{"compound": "CuI:Li (N_Li = 10^15.1 cm⁻³, T_growth = 200 °C, anion share = 1)", "method": "VASP (PBEsol with hybrid band edges)", "log10 of the holes per cm³": 19.03, "acceptor level [eV]": 0.150, "log10 of the compensating charge per cm³": 16.09, "supersaturation [eV]": -0.570}
{"compound": "Al-doped 4H-SiC (10^19.3 cm⁻³) grown at 1600 °C with an anion share of 1", "method": "HSE06 defect energies in mass action", "log10 of the holes per cm³": 18.10, "log10 of the compensating charge per cm³": 15.22, "supersaturation [eV]": -0.115}
{"compound": "GaAs doped to 10^20.25 cm⁻³ with zinc, grown at 1000 °C in 10^−1 bar of hydrogen with the anion chemical potential a fraction 0.33 of the way from the anion-poor to the anion-rich limit, and subsequently annealed at 475 °C", "method": "VASP (PBEsol with hybrid band edges)", "log10 of the holes per cm³": 20.10, "acceptor level [eV]": 0.0223, "log10 of the compensating charge per cm³": 19.38, "supersaturation [eV]": 0.0739}
{"compound": "BAs doped to 10^19 cm⁻³ with beryllium, grown at 900 °C in 10^−1 bar of hydrogen with the anion chemical potential a fraction 0.5 of the way from the anion-poor to the anion-rich limit, and subsequently annealed at 700 °C", "method": "VASP (PBEsol)", "log10 of the holes per cm³": 19.00, "acceptor level [eV]": 0.0454, "log10 of the solubility per cm³": 19.87, "supersaturation [eV]": -0.384}
{"compound": "BP, doped with 10^19 cm⁻³ Be and 10^18.5 cm⁻³ N, grown at 975 °C with anion share 0.5", "method": "VASP (PBEsol)", "log10 of the holes per cm³": 18.82, "acceptor level [eV]": 0.0710, "log10 of the solubility per cm³": 15.38, "supersaturation [eV]": 1.39}
{"compound": "4H-SiC co-doped with Al (10^17.6 cm⁻³) and Ge (10^19.8 cm⁻³) and grown at 1400 °C with an anion share of 1", "method": "Our DFT code (r2SCAN)", "log10 of the holes per cm³": 17.16, "supersaturation [eV]": -0.155}
{"compound": "WS2, doped with 10^20.56 cm⁻³ Nb, grown at 650 °C with anion share 0.8", "method": "VASP (PBEsol with hybrid band edges)", "log10 of the holes per cm³": 20.56, "supersaturation [eV]": 0.278}
{"compound": "SnSe, doped with 10^19 cm⁻³ Na, grown at 400 °C with anion share 1", "method": "VASP (PBEsol with hybrid band edges)", "log10 of the holes per cm³": 19.03, "acceptor level [eV]": 0.00163, "log10 of the compensating charge per cm³": 13.09, "supersaturation [eV]": -0.223}
{"compound": "GaAs:Zn (N_Zn = 10^17.65 cm⁻³, T_growth = 800 °C, anion share = 0.7)", "method": "Our DFT code (r2SCAN)", "log10 of the holes per cm³": 17.59, "log10 of the solubility per cm³": 20.67, "supersaturation [eV]": -1.32}
{"compound": "GaP, doped with 10^17.24 cm⁻³ Zn, grown at 650 °C with anion share 0.5", "method": "HSE (33% exact exchange) defect energies in mass action", "log10 of the holes per cm³": 17.20, "supersaturation [eV]": -0.452}
{"compound": "GaAs:Be (N_Be = 10^18.3 cm⁻³, T_growth = 600 °C, anion share = 0.5)", "method": "Our DFT code (r2SCAN)", "log10 of the holes per cm³": 18.30, "supersaturation [eV]": -0.790}
{"compound": "ZnTe:As (N_As = 10^17.4 cm⁻³, T_growth = 720 °C, anion share = 0.2)", "method": "VASP (PBEsol with hybrid band edges)", "log10 of the holes per cm³": 17.32, "acceptor level [eV]": 0.0495, "supersaturation [eV]": -0.612}
{"compound": "ZnTe doped to 10^20.15 cm⁻³ with phosphorus, grown at 1000 °C in 10^−1 bar of hydrogen with the anion chemical potential a fraction 0.2 of the way from the anion-poor to the anion-rich limit, and subsequently annealed at 450 °C", "method": "VASP (PBEsol)", "log10 of the holes per cm³": 20.15, "log10 of the solubility per cm³": 20.35, "supersaturation [eV]": -0.120}
{"compound": "WSe2 doped to 10^20.65 cm⁻³ with niobium, grown at 1100 °C in 10^−3 bar of hydrogen with the anion chemical potential a fraction 0.8 of the way from the anion-poor to the anion-rich limit, and subsequently annealed at 775 °C", "method": "VASP (PBEsol with hybrid band edges)", "log10 of the holes per cm³": 20.65, "acceptor level [eV]": 0.139, "log10 of the solubility per cm³": 20.78, "supersaturation [eV]": -0.0862}
{"compound": "CuAlO2 with 10^19.85 magnesium dopant atoms per cubic centimetre, synthesized at 1080 °C with the anion share set to 0.85 and the copper share to 0", "method": "Our DFT code (r2SCAN)", "log10 of the holes per cm³": 19.12, "acceptor level [eV]": 0.541, "log10 of the compensating charge per cm³": 14.11, "supersaturation [eV]": -0.666}
{"compound": "MoS2:Nb (N_Nb = 10^20 cm⁻³, T_growth = 1100 °C, anion share = 0.9)", "method": "Our DFT code (r2SCAN)", "log10 of the holes per cm³": 20.00, "acceptor level [eV]": 0.0980, "log10 of the solubility per cm³": 20.89, "supersaturation [eV]": -0.600}
{"compound": "GaAs–GaP mixed crystal with 40% GaP and Be impurities at a density of 10^16.87 cm⁻³ (growth conditions: 720 °C, anion share 0.4)", "method": "Our DFT code (r2SCAN)", "log10 of the holes per cm³": 16.85, "log10 of the solubility per cm³": 20.15, "supersaturation [eV]": -1.14}
{"compound": "400 °C-annealed GaAs with an AlAs content of 25% and beryllium doping of 10^18.35 cm⁻³ (growth conditions: 400 °C, anion share 1, 10^−1 bar hydrogen)", "method": "HSE (33% exact exchange) defect energies in mass action", "log10 of the holes per cm³": 18.11, "supersaturation [eV]": 0.379}
{"compound": "SnS doped to 10^19 cm⁻³ with thallium and grown at 500 °C with the anion chemical potential a fraction 1 of the way from the anion-poor to the anion-rich limit", "method": "HSE (33% exact exchange) defect energies in mass action", "log10 of the holes per cm³": 19.25, "log10 of the compensating charge per cm³": 14.68, "log10 of the solubility per cm³": 19.71, "supersaturation [eV]": -0.193}
{"compound": "350 °C-annealed GaAs with an AlAs content of 45% and zinc doping of 10^18.6 cm⁻³ (growth conditions: 520 °C, anion share 0.5, 10^−3 bar hydrogen)", "method": "VASP (PBEsol)", "log10 of the holes per cm³": 18.42, "acceptor level [eV]": 0.0422, "supersaturation [eV]": -0.376}
{"compound": "GaSe:Cd (N_Cd = 10^17.2 cm⁻³, T_growth = 900 °C, anion share = 0.9)", "method": "Our DFT code (r2SCAN)", "log10 of the holes per cm³": 16.89, "log10 of the compensating charge per cm³": 14.3, "log10 of the solubility per cm³": 18.19, "supersaturation [eV]": -0.317}
{"compound": "Si grown at 600 °C and doped with Ga to 10^17.15 cm⁻³", "method": "VASP (PBEsol with hybrid band edges)", "log10 of the holes per cm³": 17.12}
{"compound": "MoSe2 doped to 10^19.6 cm⁻³ with niobium, grown at 900 °C in 10^−3.5 bar of hydrogen with the anion chemical potential a fraction 0.3 of the way from the anion-poor to the anion-rich limit, and subsequently annealed at 425 °C", "method": "Our DFT code (r2SCAN)", "log10 of the holes per cm³": 19.25, "supersaturation [eV]": -0.674}
{"compound": "ZnSe–ZnS mixed crystal with 48% ZnS and Li impurities at a density of 10^17.55 cm⁻³ (growth conditions: 1000 °C, anion share 1)", "method": "VASP (PBEsol)", "log10 of the holes per cm³": 17.78, "log10 of the solubility per cm³": 20.76, "supersaturation [eV]": -1.15}